compound & system & functional & remark & result \\
\hline
N vacancy with added F near the Al2O3/Al0.25Ga0.75N(0001) interface & interface 1 (Al2O3 on Ga-polar Al0.25Ga0.75N(0001)), 4.0 Å into the Al0.25Ga0.75N & HISS & one site in one model; the same calculation in HSE06 missed its lab check & transition level above valence band of Al0.25Ga0.75N (+2/0) 2.98 eV \\
Ga dangling bond with three N back-bonds and added OH near the SiO2 interface on the polar faces of Al0.25Ga0.75N & depth 0.6 Å in Al0.25Ga0.75N from interface 1 between metal-polar (0001) Al0.25Ga0.75N and SiO2 & HSE06 hybrid DFT & one site in one model; a metastable level; a lower structure may be missing; the passivant also bonds to other atoms; this method missed its lab check & transition level above valence band of Al0.25Ga0.75N (+2/+1) 0.38 eV \\